- YCBr [C2/m]: PBE+D3(BJ) volume 21 Å³ per atom